Computed values

cubic GaB3P4 in P-43m by GFN1-xTB (tight binding) => volume 14.6 Å³/atom